AgSiBO4 (space group I-4, No. 82)
functional: r2SCAN+SOC
r2SCAN gap with the coupling: 3.01 eV

Fr2LiIr(CN)6 (space group Fm-3m, No. 225)
functional: r2SCAN+SOC
r2SCAN gap with the coupling: 5.52 eV